DFT results

r2SCAN+rVV10 gives orthorhombic SrNbO3(010) deposited on cubic silicon(100) (remark: this method failed a lab check: work of separation) a work of separation of 2.28 J/m².